{"formula": "BaBiS3", "sg": "P2_12_12_1", "xc": "r²SCAN+rVV10", "energy separation between the two highest valence bands [eV]": 0.00}